Computed values

According to DFT-r2SCAN, H8Pd5Sr [P1, triclinic] has a NN Pd–H separation of 1.72 Å and a NN Sr–H separation of 2.51 Å.
At the r2SCAN+rVV10 level, C18H12Br2MnN6 [P-1, triclinic] shows a NN C–H separation of 1.08 Å, a NN C–N separation of 1.32 Å, a NN Mn–N separation of 2.14 Å and a NN Mn–Br separation of 2.47 Å.
At the DFT-r2SCAN level, Ge2SbSc6Se3 [C2/m, monoclinic] shows a NN Sc–Ge separation of 2.69 Å, a NN Sc–Se separation of 2.74 Å and a NN Sc–Sb separation of 2.84 Å.
According to DFT-r2SCAN, PdPt5P [P4/mmm] has a NN Pt–P separation of 2.42 Å and a NN Pd–Pt separation of 2.76 Å.
At the r2SCAN+rVV10 level, ordered TlTe0.5Se1.5 [C2/c, monoclinic] shows a NN Te–Se separation of 2.57 Å and a NN Tl–Se separation of 3.14 Å.
At the r2SCAN+U level, BaCs3F9Ni2 [P-3m1, trigonal] shows a NN Ni–F separation of 2.00 Å, a NN Ba–F separation of 2.54 Å and a NN Cs–F separation of 3.04 Å.
At the DFT-r2SCAN level, PtYZn [Pnma, orthorhombic] shows a NN Pt–Zn separation of 2.64 Å and a NN Y–Pt separation of 2.90 Å.
At the DFT-r2SCAN level, Ru5V4W [P4/mmm, tetragonal] shows a NN V–Ru separation of 2.51 Å and a NN W–Ru separation of 2.81 Å.
At the DFT-r2SCAN level, Pd7InAs2Te2 [I4/mmm] shows a NN Pd–As separation of 2.43 Å, a NN Pd–Te separation of 2.70 Å and a NN Pd–In separation of 2.80 Å.
At the r2SCAN+rVV10 level, AgBiCeS4 [Imma, orthorhombic] shows a NN Ag–S separation of 2.56 Å, a NN Ce–S separation of 2.71 Å and a NN Bi–S separation of 2.81 Å.
According to DFT-r2SCAN, BiMg2O6P [Pnma, orthorhombic] has a NN P–O separation of 1.52 Å, a NN Mg–O separation of 1.96 Å and a NN Bi–O separation of 2.19 Å.
At the DFT-r2SCAN level, CoIrRh2 [Cm, monoclinic] shows a NN Co–Ir separation of 2.63 Å, a NN Co–Rh separation of 2.63 Å and a NN Rh–Ir separation of 2.64 Å.